O interstitial at the asymmetric 64° (8 -9 1 12)/(3 2 -5 -18) grain boundary in hcp Ru, site ranked 3 of 159 from the most stable by a learned potential, 0.8 solute atoms per nm²
functional: r2SCAN + Landauer transport
remark: this method missed its lab check on pure metals' clean boundaries
specific resistance added to the clean boundary's: 0.011 fΩ m²
specific resistance: 0.703 fΩ m²
mean electron reflection probability (incident from the (8 -9 1 12) grain): 53.9 %
mean electron reflection probability (incident from the (3 2 -5 -18) grain): 55.8 %
Landauer conductance per area: 0.7800 ×10¹⁵ S/m²

gas-phase dissociative electron attachment e⁻ + BHEt2 → BEt2 + H⁻
functional: ωB97M-V//ωB97X-D3(BJ)
remark: not checked against measurements
thermochemical threshold energy at 0 K: 3.69 eV